Computed values

α-gallium nitride, tin-for-gallium substitution, charge state +1 by HSE06 -> on-site force constant of Sn along the softest direction 25.0 eV/Å², intermediate principal on-site spring constant k_mid of tin 27.1 eV/Å², on-site IFC of Sn (stiffest axis) 27.1 eV/Å²
amorphous In-Ga-Zn oxide (In:Ga:Zn = 1:1:4), Zn atom (bonded to 4 O; 2.73 Å from the defect) at interstitial H (charge +1; as a hydroxyl; nearest metals Zn at 2.5 Å, Zn at 2.5 Å, In at 2.6 Å, Zn at 2.7 Å and In at 2.7 Å) by HSE06 on r2SCAN geometries (remark: such values missed their lab check; a learned potential made the glass; includes a lasting rearrangement of the glass) -> ⁶⁷Zn quadrupole coupling C_Q (eQV_zz/h) -8.6 MHz
the gas-phase ion-pair formation e⁻ + TiF2Cl2 → TiF2Cl⁺ + Cl⁻ + e⁻ by PBE0-D3(BJ)//ωB97X-D3(BJ) (remark: not checked against measurements) -> 0 K thermochemical threshold energy 9.64 eV
*Al(C₂H₅)Cl₂ → *Al(C₂H₅)Cl + *Cl on the Al/Ni-terminated NiAl(110) facet by harmonic transition-state theory on r2SCAN+rVV10//rev-vdW-DF2 (remark: the same calculation in rev-vdW-DF2 missed its lab check on barriers; the saddle has no imaginary mode on a rigid slab) -> log10 of the rate constant of the forward reaction in s⁻¹ at 200 °C 9.5, log10 of the rate constant of the forward reaction in s⁻¹ at 300 °C 10.1, log10 of the rate constant of the forward reaction in s⁻¹ at 400 °C 10.5, lg(k_rev/s⁻¹) at 300 °C, site-normalised, unit coverages 11.4, reactive sticking coefficient at 300 °C (log10) 0.0